{"compound": "Fe₄Pd₄Ni₅", "space_group": "I4/m", "method": "PET-OMat-S (machine-learned potential)", "Voigt–Reuss–Hill shear modulus [GPa]": 61.72, "VRH-averaged elastic modulus E [GPa]": 165.1, "C11 [GPa]": 234.6, "C12 [GPa]": 128.2, "C13 [GPa]": 149.3, "C33 [GPa]": 201.2}
{"compound": "Hf₈TeSeS₂", "space_group": "Imm2", "method": "PET-OMat-S (machine-learned potential)", "Voigt–Reuss–Hill shear modulus [GPa]": 67.62, "VRH-averaged elastic modulus E [GPa]": 170.6, "maximum zone-centre vibrational frequency of the computational cell [1/cm]": 308.0, "enthalpy of mixing ΔH_mix from the P6̄m2 end members Hf₄SeS and Hf₄TeS [meV per atom]": 14.06, "VRH Poisson's ratio": 0.261, "polycrystalline longitudinal sound velocity [km s⁻¹]": 4.313}
{"compound": "Sc5Bi", "space_group": "Cmmm", "method": "MACE-MPA-0 (machine-learned potential)", "Voigt–Reuss–Hill shear modulus [GPa]": 27.80, "VRH-averaged elastic modulus E [GPa]": 71.30, "VRH Poisson's ratio": 0.282, "polycrystalline longitudinal sound velocity [km s⁻¹]": 4.304, "isotropic aggregate V_S [km s⁻¹]": 2.370, "Debye temperature from elastic constants [K]": 271.7}
{"compound": "HfZr₅RuS", "space_group": "P1", "method": "PET-OMat-S (machine-learned potential)", "Voigt–Reuss–Hill shear modulus [GPa]": 43.37, "VRH-averaged elastic modulus E [GPa]": 114.7, "maximum zone-centre vibrational frequency of the computational cell [1/cm]": 423.7, "enthalpy of mixing ΔH_mix from the P1̄ end members Zr₆RuS and Hf₆RuS [meV per atom]": -5.737, "VRH Poisson's ratio": 0.323, "polycrystalline longitudinal sound velocity [km s⁻¹]": 4.680}
{"compound": "Cd₃Hg₂SeTe₄", "space_group": "Imm2", "method": "DFT-PBEsol", "Voigt–Reuss–Hill shear modulus [GPa]": 14.00, "VRH-averaged elastic modulus E [GPa]": 37.91, "VRH Poisson's ratio": 0.354, "polycrystalline longitudinal sound velocity [km s⁻¹]": 3.046, "isotropic aggregate V_S [km s⁻¹]": 1.449, "Debye temperature from elastic constants [K]": 151.2}
{"compound": "CoPtNi₂", "space_group": "I4/mmm", "method": "PET-OMat-S (machine-learned potential)", "Voigt–Reuss–Hill shear modulus [GPa]": 88.15, "VRH-averaged elastic modulus E [GPa]": 226.9, "C11 [GPa]": 253.9, "C12 [GPa]": 144.4, "C13 [GPa]": 139.2, "C33 [GPa]": 246.4}
{"compound": "Hf₄GaSnN₂", "space_group": "P6̄m2", "method": "PET-OMAD-S (machine-learned potential)", "Voigt–Reuss–Hill shear modulus [GPa]": 76.89, "VRH-averaged elastic modulus E [GPa]": 197.1, "C11 [GPa]": 240.2, "C12 [GPa]": 90.55, "C13 [GPa]": 115.5, "C33 [GPa]": 228.3}
{"compound": "TlInAs2P4Se12", "space_group": "P1", "method": "MACE-MPA-0 (machine-learned potential)", "Voigt–Reuss–Hill shear modulus [GPa]": 3.12, "VRH-averaged elastic modulus E [GPa]": 7.98, "maximum zone-centre vibrational frequency of the computational cell [1/cm]": 463.5, "enthalpy of mixing ΔH_mix from the P21 end members TlAsP₂Se₆ and InAsP₂Se₆ [meV per atom]": -0.559, "VRH Poisson's ratio": 0.280, "polycrystalline longitudinal sound velocity [km s⁻¹]": 1.559}
{"compound": "AgMnBr3", "space_group": "C2/m", "method": "MACE-MPA-0 (machine-learned potential)", "Voigt–Reuss–Hill shear modulus [GPa]": 5.81, "VRH-averaged elastic modulus E [GPa]": 15.16, "VRH Poisson's ratio": 0.305, "polycrystalline longitudinal sound velocity [km s⁻¹]": 2.143, "isotropic aggregate V_S [km s⁻¹]": 1.134, "Debye temperature from elastic constants [K]": 122.0}
{"compound": "chalcopyrite CdSnP2", "space_group": "I-42d", "method": "DFT-PBEsol", "Voigt–Reuss–Hill shear modulus [GPa]": 30.16, "VRH-averaged elastic modulus E [GPa]": 78.38, "C11 [GPa]": 91.23, "C12 [GPa]": 51.88, "C13 [GPa]": 52.43, "C33 [GPa]": 89.55}
{"compound": "Sc₄WRu₅", "space_group": "P4/mmm", "method": "SevenNet-l3i5 (machine-learned potential)", "Voigt–Reuss–Hill shear modulus [GPa]": 46.51, "VRH-averaged elastic modulus E [GPa]": 127.2, "C11 [GPa]": 252.9, "C12 [GPa]": 133.3, "C13 [GPa]": 113.1, "C33 [GPa]": 221.7}
{"compound": "Y₂PtTe", "space_group": "R3̄m", "method": "PET-MAD-S 1.6 (machine-learned potential)", "Voigt–Reuss–Hill shear modulus [GPa]": 25.46, "VRH-averaged elastic modulus E [GPa]": 67.43, "C11 [GPa]": 93.37, "C12 [GPa]": 41.56, "C13 [GPa]": 51.56, "C33 [GPa]": 101.5}